Calculated properties

## Pd, (110) facet, film 4.2 angstroms in thickness
DFT (PBEsol) results
work function φ: 4.73 eV
experiment: work function = 5.2 eV (single crystal, (110) face, photoemission)

## ordered Zr₀.₅Ti₀.₅N (Pmmn, No. 59), (010) facet, film 8.8 angstroms in thickness
RPBE results
work function φ: 2.20 eV

## HfMoN2 (P-6m2), (11-20) surface, 9.1 Å film
DFT (PBE) results
work function φ: 2.91 eV

## Au₃Li (Pm3̄m, No. 221), (111) facet, film 6.9 angstroms in thickness
r²SCAN+D3(BJ) results
work function φ: 4.64 eV

## InSbTe₃ (R3m, No. 160), two-dimensional crystal, N = 2 layers
DFT (LDA) results
remark: doubtful
work function φ: 4.78 eV

## WGeSi, (110)-oriented film, t ≈ 12 Å, outermost Ge atoms replaced with Pt
DFT (PBE) results
work function φ: 4.95 eV

## MoAsBr (R3m, No. 160), two-dimensional crystal, N = 4 layers
rev-vdW-DF2 results
remark: doubtful
work function φ: 5.95 eV

## MnZnSe₂ (P3̄m1, No. 164), (101̄0) facet, film 13.0 angstroms in thickness
DFT (LDA) results
work function φ: 5.08 eV

## LaY (R3m, No. 160), (112̄0) facet, film 3.7 angstroms in thickness
DFT (r2SCAN) results
work function φ: 2.68 eV

## Au (Fm-3m), (110) surface, 4.3 Å film
DFT (PBEsol) results
work function φ: 5.30 eV
experiment: work function = 5.16 eV (single crystal, (110) face, recommended from several methods)

## BiSb₃S₃Te₃, Mg_Sb (site 2 of 3) in a sheet, substitution level 1/6
DFT (LDA) results
remark: doubtful
work function φ: 5.66 eV

## TiAl (P4/nmm, No. 129), (100) facet, film 7.0 angstroms in thickness
DFT (LDA) results
work function φ: 3.72 eV